Simulation summary

CrIr2Rh [Ama2, no. 40], (100) face, 8.5 Å slab
functional: PBEsol
remark: doubtful
DOS within ~0.2 eV of EF: 1.059 states/eV per atom
spin polarization ratio near the Fermi energy: 4.38 %
maximum local spin moment: 1.977 μ_B

Pt5In [P-62m, no. 189], Co substituting for Pt (Co_Pt) (next to 3 In and 9 Pt), x_Co = 20%
functional: PBEsol+SOC
DOS within ~0.4 eV of EF: 1.057 states/eV per atom
cell spin magnetic moment: 2.118 μ_B
maximum local spin moment: 1.779 μ_B
largest absolute orbital contribution to an atom's magnetic moment: 0.053 μ_B

SrLaSi3 [Cmcm, no. 63], (100) face, 9.0 Å slab
functional: MVS
remark: doubtful
DOS within ~0.2 eV of EF: 0.668 states/eV per atom

TiVO4 [Pmc21, no. 26]
functional: LDA
remark: doubtful: it includes the strain energy of another functional's geometry
enthalpy of formation: -3.0 eV atom⁻¹

Pd2As [Cc, no. 9], neutral Pd vacancy defect (v_Pd) (next to 4 As and 8 Pd), 36-site supercell, μ_As at the As-rich limit
functional: PET-OMAD-S (machine-learned potential)
E_form: 0.4 eV

ZrCo3Ni3Ge6 [P31m, no. 157]
functional: HSE06
DOS within ~0.4 eV of EF: 0.327 states/eV per atom

W3MoGe2Si6 [C2/m], Ga substituting for Si (next to 3 Mo, 5 Si and 2 W), 1 in 18
functional: PBEsol
DOS within ~0.4 eV of EF: 0.196 states/eV per atom

BeAg2GeSe4 [I-4, no. 82], S substituting for Se (S_Se), 1 of 16 replaced
functional: GAM
remark: doubtful: it includes the strain energy of another functional's geometry
substitution energy E_sub: -0.2 eV

Ti2VSi2 [P4/mbm, no. 127], As substituting for Si (As_Si), 1 of 12 replaced
functional: r2SCAN
substitution energy E_sub: -0.3 eV

LaTaSi3 [P63/mmc, no. 194], (11-20) face, 9.3 Å slab
functional: r2SCAN
E_surf: 1.7 J m-2

CdZn4Se4Te [Cm], neutral Li interstitial, 30-atom cell, from the pure elements
functional: PBEsol
E_form: 0.0 eV

Ni6In2N [Fm-3m, no. 225], neutral Ni vacancy defect (v_Ni), 36 atoms per supercell, pure elements as reference
functional: r²SCAN+rVV10
E_form: 0.7 eV

Na5CuO2S [P4/mmm, no. 123], Mg substituting for Cu (Mg_Cu), 1 of 4 replaced
functional: PBEsol
substitution energy E_sub: -0.6 eV

VCr4Al [F-43m, no. 216], W substituting for Cr (W_Cr), 1 of 16 replaced
functional: vdW-DF-cx
DOS within ~0.4 eV of EF: 0.639 states/eV per atom

CuGaSn3O8 [Cm, no. 8], neutral O vacancy defect (v_O) (site 4 of 6), calculated in a cell of 26 atoms
functional: HSE06
DOS within ~0.4 eV of EF: 0.002 states/eV per atom

TaNbN [P-3m1, no. 164], neutral N vacancy defect (v_N) (next to 6 Ta), 24 atoms per supercell, pure elements as reference
functional: PET-MAD-S 1.6 (machine-learned potential)
E_form: 2.9 eV